Calculated properties

compound & case & theory & remark & result \\
\hline
rhombohedral B$_{6}$O(01$\bar{1}$2) with an orthorhombic Rh$_{2}$O$_{3}$(100) overlayer & - & r2SCAN+rVV10 & - & work of separation W$_{sep}$ 3.84 J m-2; minimum interfacial distance 1.42 angstrom; potential step due to the interface dipole -1.61 eV \\
rhombohedral BaTiO$_{3}$(11$\bar{2}$0) with a cubic GaP(110) overlayer & - & r2SCAN+rVV10 & - & work of separation W$_{sep}$ 1.25 J m-2; minimum interfacial distance 1.97 angstrom; potential step due to the interface dipole 2.18 eV \\
P6/mmm ScB2(11-20) on Cm AlGa3N4(010) [wurtzite (11-20)] & - & r2SCAN+rVV10 & this method failed a lab check: work of separation & work of separation W$_{sep}$ 2.89 J m-2 \\
largely disordered Al3Y on amorphous HfO2 with 7 O/nm² between them & - & DFT (r2SCAN) & a learned potential made the glass; this method failed its lab check & effective work function (EWF) 3.351 eV \\
Ag(111)/β-gallia-structured Ga$_{2}$O$_{3}$(100) interface & - & r2SCAN+rVV10 & this method failed a lab check: a work of adhesion's change between two substrates & work of separation W$_{sep}$ 0.69 J m-2; work of adhesion (capped at twice the metal surface energy) 0.69 J m-2; wetting angle θ 116 deg \\
amorphous ZrO$_{2}$ covered by crystalline OsW, with 4.5 O/nm² at the interface & - & DFT (r2SCAN) & a learned potential made the glass & work function of the separated electrode 5.501 eV; unrelaxed W$_{ad}$ 2.865 J m-2 \\
tetragonal Fe$_{2}$B(001) with a cubic LaZn(100) overlayer & - & r2SCAN+rVV10 & - & work of separation W$_{sep}$ 3.71 J m-2; minimum interfacial distance 2.90 angstrom; work function of the film minus that of the substrate -2.30 eV \\
ZnZr on amorphous ZrO2 & - & DFT (r2SCAN) & a learned potential made the glass & work function of the separated electrode 3.452 eV; unrelaxed W$_{ad}$ 2.932 J m-2 \\
RuAl(110) on In2O3(110) (bixbyite structure) & - & r2SCAN+rVV10 & the interface didn't stay intact & metal–substrate distance 0.97 angstrom \\
rhombohedral Mo$_{3}$Te$_{4}$(01$\bar{1}$2) with a cubic NdZn(110) overlayer & - & r2SCAN+rVV10 & - & work of separation W$_{sep}$ 1.56 J m-2; minimum interfacial distance 2.64 angstrom; work function of the film minus that of the substrate -1.72 eV \\
rhombohedral Al$_{2}$O$_{3}$(01$\bar{1}$2) with a tetragonal ZnSb$_{2}$O$_{6}$(101) overlayer & - & r2SCAN+rVV10 & - & work of separation W$_{sep}$ 1.54 J m-2; minimum interfacial distance 1.78 angstrom; potential step due to the interface dipole 0.98 eV \\
Os(0001)/TiO2-ended BaTiO$_{3}$(001) interface & - & r2SCAN+rVV10 & this method failed a lab check: a work of adhesion's change between two substrates & work of separation W$_{sep}$ 2.03 J m-2; work of adhesion (capped at twice the metal surface energy) 2.03 J m-2; wetting angle θ 116 deg \\
Te replacing Ge or Si at the interface between Si$_{0.5}$Ge$_{0.5}$ and the Si(111) substrate & at a coverage of 1.95 × 10¹⁴ atoms cm⁻² & DFT (r2SCAN) & the alloy is an ordered stand-in & energy for Si-site substitution in the Si$_{0.5}$Ge$_{0.5}$ interior with respect to the main interfacial site 0.23 eV \\
YCu$_{2}$/AlN(10$\bar{1}$0) Schottky contact & - & DFT (r2SCAN) & - & interface energy 1.15 J m-2 \\
film of cubic LaH$_{2}$(111) on orthorhombic BeSiN$_{2}$(010) & - & r2SCAN+rVV10 with HSE06 band edges & this method failed a lab check: a barrier's change between two metals on one substrate & n-type barrier height 3.00 eV; p-type barrier height 3.50 eV \\
crystalline Hf3AlC4 on amorphous Al2O3 with 2 O/nm² between them & - & r2SCAN with HSE06 band edges & a learned potential made the glass; doubtful & p-type barrier height 4.719 eV \\